* interstitial F at the Σ7 (321)[-111] symmetric tilt grain boundary in CsCl-type RuAl, solute coverage of one atom per 1.00 nm²: PBEsol (remark: not checked against measurements) E_seg,min (bulk interstitial reference in RuAl, negative = bound) -2.21 eV
* interstitial N at the RuAl(110)/Ta-terminated WC-type TaN(0001) interface, one solute per 1.51 nm² of interface, lattice-matched at 6:10 surface cells with a 24.7° twist, mismatch strain of 1.6% and -0.5% taken up by TaN: r²SCAN (remark: not checked against measurements; an idealized interface, with no sites tried inside the TaN) E_seg,min (bulk interstitial reference in RuAl, negative = bound) -1.54 eV